DFT results

Crystal; Space group; Functional; Remark; ΔE_mix vs. F-43m AlAs and F-43m GaAs [meV atom⁻¹]
CuAu-ordered Al0.5Ga0.5As; P-4m2; DFT (PBEsol); doubtful: it includes the strain energy of another functional's geometry; 4.115